Simulation summary

HSE run on tetragonal RuNbO4 [I-4m2, No. 119] finished: largest local spin magnetic moment μ_spin = 0.646 Bohr magnetons